Q: What does r²SCAN+rVV10//rev-vdW-DF2 give for the reaction CoCp(CO)2* → CoCp(CO)* + CO* on Co/Si-terminated CoSi(100) precovered with 2.6 N(CH3)2 per nm² (1.56 nm² cell) (remark: the same calculation in rev-vdW-DF2 missed its lab check on clean surfaces' barriers; no saddle, as the path falls straight to the products; the slab's lower magnetic state isn't used)?
A: The highest energy on the proposed pathway, relative to the vapour-phase reactant is -1.76 eV.

Task: estimate the rev-vdW-DF2 result for the elementary step MoBr4* → MoBr3* + Br* on Mo3Si(110) (Si termination) with CH3 pre-adsorbed at 7.4 per nm² (1.35 nm² of surface per periodic cell) (remark: this method missed its lab check on clean surfaces' barriers; the layer has a lower arrangement that the search missed; the barrier may be far too high, as the top wasn't joined to the reactant; any barrier to entering the layer is left out; no saddle, as the path falls straight to the products).
Answer: highest energy on the proposed pathway, relative to the vapour-phase reactant 0.16 eV

Task: estimate the optB88-vdW//rev-vdW-DF2 result for the reaction BH3* → BH2* + H* on Ir(211) precovered with 1.6 hfac per nm² (1.82 nm² cell, hfac: hexafluoroacetylacetonate) (remark: the same calculation in rev-vdW-DF2 missed its lab check on clean surfaces' barriers; no saddle, as the path falls straight to the products; a reactant or product has no intact minimum; further bonds break past the saddle).
Answer: highest energy on the proposed pathway, relative to the vapour-phase reactant -2.40 eV

Task: estimate the rev-vdW-DF2 result for the reaction Ru(dmbd)(CO)3* → Ru(dmbd)(CO)2* + CO* on Ru(10-15) precovered with 5.9 NH per nm² (1.69 nm² cell, dmbd: 2,3-dimethylbutadiene) (remark: this method missed its lab check on clean surfaces' barriers; the barrier may be far too high, as the path may not begin at the reactant's lowest pose; the layer rearranges into a higher form than its reference, and a lower one may exist; the search may have missed a lower arrangement of the layer; the barrier may be far too high, as the top wasn't joined to the reactant; no saddle, as the path falls straight to the products).
Answer: highest energy on the proposed pathway, relative to the vapour-phase reactant -2.48 eV

Task: estimate the r²SCAN+rVV10//rev-vdW-DF2 result for the conversion of one adsorbed H2O2 to 2 adsorbed OH species on the molybdenum (110) surface precovered by CO at an areal density of 12.5 per nm² (1.12 nm² of surface per periodic cell) (remark: the same calculation in rev-vdW-DF2 missed its lab check on clean surfaces' barriers; any barrier to entering the layer is left out; no saddle was found on the path).
Answer: highest energy on the proposed pathway, relative to the vapour-phase reactant -1.06 eV

Task: estimate the r²SCAN+rVV10//rev-vdW-DF2 result for the dissociation of adsorbed SiH4 into adsorbed SiH3 and H on Cl-precovered Rh(211) (5.6 Cl atoms per nm²) (1.07 nm² of surface per periodic cell) (remark: the same calculation in rev-vdW-DF2 missed its lab check on clean surfaces' barriers; any barrier to entering the layer is left out; no saddle, as the path falls straight to the products; the slab's lower magnetic state isn't used; the top lies below the separated reactants or products).
Answer: highest energy on the proposed pathway, relative to the vapour-phase reactant -0.38 eV

Task: estimate the optB88-vdW//rev-vdW-DF2 result for the reaction AlH(CH3)2* → AlH(CH3)* + CH3* on Al-terminated RuAl(100) precovered with 3.1 (Cp) per nm² (1.61 nm² of surface per periodic cell) (remark: the same calculation in rev-vdW-DF2 missed its lab check on clean surfaces' barriers; any barrier to entering the layer is left out; no saddle, and the path may rise further).
Answer: highest energy on the proposed pathway, relative to the vapour-phase reactant -0.52 eV

Task: estimate the optB88-vdW//rev-vdW-DF2 result for the reaction NiCp(NO)* → Ni(NO)* + (Cp)* on Al-terminated NiAl(100) (remark: the same calculation in rev-vdW-DF2 missed its lab check; it probably has a faster way to split; no saddle, and the path may rise further).
Answer: highest energy on the proposed pathway, relative to the vapour-phase reactant -3.83 eV

Task: estimate the RPBE//rev-vdW-DF2 result for the reaction SiH4* → SiH3* + H* on Ni/Si-terminated NiSi(111) precovered with 1.3 iPr-amd per nm² (1.54 nm² cell, iPr-amd: N,N'-diisopropylacetamidinate) (remark: any barrier to entering the layer is left out; no saddle was found on the path).
Answer: highest energy on the proposed pathway, relative to the vapour-phase reactant 1.07 eV

Task: estimate the r²SCAN+rVV10//rev-vdW-DF2 result for the reaction Al(CH3CH(CH2)CH3)3* → Al(CH3CH(CH2)CH3)2* + CH3CH(CH2)CH3* on Al-terminated D023-ZrAl3(110) (remark: the same calculation in rev-vdW-DF2 missed its lab check; no saddle, as the path falls straight to the products; a reactant or product has no intact minimum).
Answer: highest energy on the proposed pathway, relative to the vapour-phase reactant -1.63 eV

Q: What does RPBE//rev-vdW-DF2 give for the elementary step AlH(CH3)2* → Al(CH3)2* + H* on IrAl(110) (Al/Ir termination, PF3 precoverage 2.9 nm⁻²) (1.02 nm² of surface per periodic cell) (remark: no saddle, as the path falls straight to the products)?
A: The highest energy on the proposed pathway, relative to the vapour-phase reactant is -1.26 eV.

Q: What does RPBE//rev-vdW-DF2 give for the reaction SiH3CH3* → SiH2CH3* + H* on Si-terminated tetragonal MoSi2(112) precovered with 6.5 CH3 per nm² (1.24 nm² of surface per periodic cell) (remark: the layer has a lower arrangement that the search missed; the barrier may be far too high, as the path may not begin at the reactant's lowest pose; the surface itself rearranges; counts from the reactant's rearranged layer; the top may be too high, as its layer is in a higher form than the reactant's; may include a further rebuilding of the surface; the barrier may be far too high, as the top wasn't joined to the reactant; no saddle, as the path falls straight to the products)?
A: The highest energy on the proposed pathway, relative to the vapour-phase reactant is 1.71 eV.

Q: What does RPBE//rev-vdW-DF2 give for the elementary step TaCl5* → TaCl4* + Cl* on Al3Ta(110) (Al termination) with C2H5 pre-adsorbed at 5.0 per nm² (1.4 nm² of surface per periodic cell) (remark: the layer rearranges into a higher form than its reference, and a lower one may exist; no saddle was found on the path)?
A: The highest energy on the proposed pathway, relative to the vapour-phase reactant is 1.42 eV.

Task: estimate the RPBE//rev-vdW-DF2 result for the dissociation of adsorbed Co(CO)4 into adsorbed Co(CO)3 and CO on Si-terminated CoSi2(111) with 5.4 preadsorbed Co atoms per nm² (1.12 nm² of surface per periodic cell) (remark: the program warned about an electronic state; no saddle, as the path falls straight to the products; the top lies below the separated reactants or products).
Answer: highest energy on the proposed pathway, relative to the vapour-phase reactant -1.95 eV

Task: estimate the rev-vdW-DF2 result for the reaction AlCl3* → AlCl2* + Cl* on Al-terminated γ-TiAl(110) precovered with 19.0 Ti per nm² (1.37 nm² of surface per periodic cell) (remark: this method missed its lab check on clean surfaces' barriers; no saddle, as the path falls straight to the products; a reactant or product has no intact minimum; further bonds break past the saddle).
Answer: highest energy on the proposed pathway, relative to the vapour-phase reactant -4.84 eV

Task: estimate the r²SCAN+rVV10//rev-vdW-DF2 result for the reaction Ru(CO)4* → Ru(CO)3* + CO* on Ru/Si-terminated CsCl-type RuSi(110) precovered with 6.2 CH3 per nm² (0.97 nm² of surface per periodic cell) (remark: the same calculation in rev-vdW-DF2 missed its lab check on clean surfaces' barriers; the surface itself rearranges; the layer rearranges into a higher form than its reference, and a lower one may exist; no saddle, as the path falls straight to the products; the top lies below the separated reactants or products).
Answer: highest energy on the proposed pathway, relative to the vapour-phase reactant -3.36 eV